DFT results

Br at an interstitial site in rhodium silicide [No. 62] (a further low-energy defect structure, host Si dislodged to an off-lattice position by Br taking its site, 6 Rh and 3 Si around the Br atom, which lies 0.09 Å from the closest ideal Si site) was studied in r2SCAN meta-GGA, where its Bader charge on Br equals -0.26 e and its V_Bader(Br) equals 17.5 Å3.
A Br atom (in Br2Si; bonded to Si; one of 2 alike) of reacted SiBr4 (split into Br2Si (on Co and Si) and 2 × Br (on Co and Si)) on uncovered (111) face of CoSi2 with a terminal silicon–cobalt–silicon trilayer (θ = 0.91 nm⁻²) was studied in r2SCAN on r2SCAN+rVV10 geometries (remark: other products may be lower), where its net Bader charge of the bromine atom in the ground state equals -0.64 e, its q_Bader(Br) with the core hole (hole charge included) equals -0.03 e and its Bader electrons gained by the adsorbate upon core-hole creation (overestimates the charge transfer) equals 0.75.
Within RPBE, Br at an interstitial site in cobalt [No. 225] (ferromagnetic, energetically preferred site, 6-fold Co coordination of Br, relaxed Co host) is found to have a Bader charge on Br of -0.50 e, a V_Bader(Br) of 14.8 Å3, an atomic magnetic moment of bromine of 0.05 Bohr magnetons and a total magnetic moment difference M_defect − M_perfect of -2.6 Bohr magnetons.